First-principles data

chalcopyrite N2SiZn, +1% biaxial strain in the (110) plane by HISS => lowest optical phonon at the zone centre (negative if imaginary) 192.5 cm⁻¹